bare Ru(0001) surface, dicarbonyl(cyclopentadienyl)(ethyl)ruthenium adsorbed, 1.01 nm² supercell, gas pressure 10 Pa / transition-state theory on optB88-vdW//r2SCAN+rVV10 (remark: not checked against measurements) / base-10 logarithm of the equilibrium fractional coverage of the intact adsorbate at 250 °C, without reactions 0.0